Simulation summary

- bare (100) face of TiN, reaction CCTBA → Co2(CO)6* + C6H10* (CCTBA = dicobalt hexacarbonyl tert-butylacetylene) at a full inhibitor layer of aniline (bound by aniline → C6H6N* + ½ H2; 4.5 per nm²), 1.78 nm² of surface per supercell: optB88-vdW//r²SCAN+rVV10 (remark: not checked against measurements; a surface atom is drawn up, over an unknown barrier; from a constrained structure, not a true saddle; its electronic state is in doubt; the inhibitors move aside, over an unknown barrier) transition-state energy relative to the separated reactants 4.58 eV, energy barrier with respect to the adsorbed state 5.39 eV
- Ru(0001)-(2×2)-O (0.25 ML, hcp sites), reaction Ru(tmm)(CO)3 → C7H5O3Ru* + H* (by C-H scission, on the surface's metal atoms; Ru(tmm)(CO)3 = tricarbonyl(trimethylenemethane)ruthenium) at a full inhibitor layer of (dimethylamino)trimethylsilane (bound by SiMe3(NMe2) → SiC3H9* + C2H6N*; 1.1 per nm²), A = 1.76 nm², P = 10 Pa: transition-state theory on r²SCAN+rVV10 (remark: not checked against measurements; no path to this product was searched; the inhibitors move aside, over an unknown barrier; with estimated vibrations) log10 of the reverse rate constant in s⁻¹ at 250 °C 6.1
- amorphous HfO2 with 6.7 OH per nm², reaction O-H* + Mo(NtBu)2(NMe2)2 → O-Mo(NtBu)(NHtBu)(NMe2)2* (Mo(NtBu)2(NMe2)2 = bis(tert-butylimido)bis(dimethylamido)molybdenum), 2.39 nm² cell: rev-vdW-DF2//r²SCAN+rVV10 (remark: not checked against measurements; one patch of a glass that a learned potential made) reaction energy to the adsorbed products, relative to the separated reactants -1.66 eV
- methylated amorphous SiO<sub>2</sub> with 2.8 Si-CH<sub>3</sub>/nm² and 1.4 OH/nm² (model of SiOCH), H2 adsorbed on a full inhibitor layer of butanoic acid (bound by nPrCOOH + OH* → C4H7O2* + H2O; 0.7 per nm²), A = 1.45 nm², P = 10 Pa: transition-state theory on r²SCAN+rVV10 (remark: this method missed its lab check on layers' densities and losses; one patch of a glass that a learned potential made; the slab may have a lower form) log10(equilibrium coverage) of the molecularly adsorbed species at 250 °C, as a fraction of sites and with reactions neglected -7.0
- bare (110) face of tungsten, reaction MoF6 → MoF5* + F* at a full inhibitor layer of butanethiol (bound by BuSH → C4H9S* + ½ H2; 6.1 per nm²), A = 1.48 nm², P = 10 Pa: transition-state theory on optB88-vdW//r²SCAN+rVV10 (remark: not checked against measurements; each molecule is taken to wait as the bound ion; from a constrained structure, not a true saddle; other bonds change too; the inhibitors move aside, over an unknown barrier; the top may be a constrained point on the way into the layer; with estimated vibrations) log10 of the reverse rate constant in s⁻¹ at 400 °C -1.9, log10 of the reactive sticking probability at 400 °C -9.1
- bare Cu(111), reaction [C8H17O3P]H* + Ru(EtCp)2 → [C8H17O3P]Ru(EtCp)* + EtCpH (Ru(EtCp)2 = bis(ethylcyclopentadienyl)ruthenium) at a full inhibitor layer of octylphosphonic acid (bound by OctPO3H2 → PC8H18O3* + ½ H2; 5.4 per nm²), less one molecule per cell,, 1.48 nm² cell: optB88-vdW//r²SCAN+rVV10 (remark: not checked against measurements; from a constrained structure, not a true saddle; the reference layer relaxed to a lower form) transition-state energy relative to the separated reactants 6.84 eV, energy barrier with respect to the adsorbed state 7.49 eV